{"formula": "an O vacancy with added 2 H near the interface of monoclinic HfO2(001) on amorphous SiO2", "case": "2.5 Å into the monoclinic HfO2 from interface 1", "xc": "DFT (r2SCAN)", "remark": "one site in one model; not checked against measurements", "binding energy (positive if bound) relative to 2 separate atoms of interstitial H 4.7 Å into the monoclinic HfO2 (Fermi level at mid-gap of monoclinic HfO2) [eV]": 2.07, "binding energy (positive if bound) relative to 2 separate atoms of interstitial H 4.7 Å into the monoclinic HfO2 (Fermi level at the CBM of monoclinic HfO2) [eV]": 1.11}